Simulation summary

Compound, Theory, Remark, Result
reaction Mo((CH3)3CN)2(N(CH3)2)2* → Mo(CH3C(CH2)(CH3)N)((CH3)3CN)(N(CH3)2)2* + H* on Mo(110), r2SCAN+rVV10//rev-vdW-DF2, the same calculation in rev-vdW-DF2 missed its lab check, "forward activation barrier from the adsorbed reactant 0.80 eV; E_a,app (from the gas-phase reactant) -4.48 eV"
the gas-phase dissociative electron attachment e⁻ + BiMe2 → BiMe + CH3⁻, ωB97M-V//ωB97X-D3(BJ), not checked against measurements, thermodynamic threshold energy at 0 K 1.76 eV